{"formula": "In3LaY2Ga3", "sg": "Amm2", "xc": "r2SCAN", "average distance between La and its 11 nearest neighbours [angstrom]": 3.322}